Simulation summary

r²SCAN on r²SCAN+rVV10 geometries predicts that a surface Cu atom (bonded to 9 Cu, and to Cl of the adsorbate; level with the adsorbate-free surface's top heavy atom; one of 6 alike) beside reacted SOCl2 (split into OS (on Cu) and 2 × Cl (on Cu)) on clean Cu(111) (adsorption density 1.14 nm⁻²) (remark: other products may be lower) has a Bader charge of Cu (ground state) of 0.17 e, a Bader charge of Cu (with the core hole, counting its charge) of 0.68 e and a range of the initial-state Cu 2p3/2 shifts over the like atoms (highest less lowest) of 0.12 eV.